DFT results

Within r2SCAN ΔSCF on r2SCAN+rVV10 geometries, a surface Ni atom (bonded to 4 Si, and to As of the adsorbate; 0.2 Å above the adsorbate-free surface's top heavy atom) beside intact adsorbed AsH3 on bare NiSi(010), in the setting Pnma, whose b is the shortest axis (coverage 0.89 per nm²) (remark: its lab check passed, but had no case like this; the thin slab distorts; the surface is metastable, as it has a lower form; at best metastable, as a reacted form is lower) is found to have a Ni 2p3/2 relative binding energy (substrate line set to zero) of -0.55 eV, an initial-state term of ΔEB(Ni 2p3/2) relative to the substrate line of -0.55 eV and a final-state (screening) contribution to the Ni 2p3/2 binding energy shift from the substrate line of 0.00 eV.